First-principles data

According to r2SCAN, the (100) surface of LuCoH3 (space group Cmcm) (5.3 Å film) has an electron work function of 2.98 eV.